Calculated properties

Task: estimate the HSE06 result for orthorhombic cesium lead chloride [Pnma, no. 62].
Answer: calculated smallest direct gap 4.46 eV

Q: What does r2SCAN give for monoclinic Bi4FeS7 [C2/m, no. 12]?
A: The calculated smallest direct gap is 0.96 eV.

Q: What does r2SCAN give for Sc2IrO6 [P42/mnm]?
A: The calculated smallest direct gap is 0.40 eV.

Task: estimate the r²SCAN+U result for monoclinic LiFeW2O8 [C2/c, no. 15].
Answer: calculated smallest direct gap 2.77 eV